{"formula": "stannite Ag₂CdGeSe₄", "sg": "I4̄2m", "case": "(100) surface plane, d_slab = 14.7 Å", "xc": "LDA", "calculated minimum direct band gap [eV]": 0.508}